DFT results

According to PBEsol, Mn₃N₂ [I4/mmm] (-1% biaxial strain in the (001) plane) (remark: not the ground state) has a net magnetization of 1.28 Bohr magnetons per atom. At the r²SCAN+rVV10 level, CoI₃ [C2/m] (+1.6% uniaxial strain along [010]) shows a strain energy E_s of 1.336 meV atom⁻¹ and a uniaxial stress (+ tensile, − compressive) of 0.899 GPa.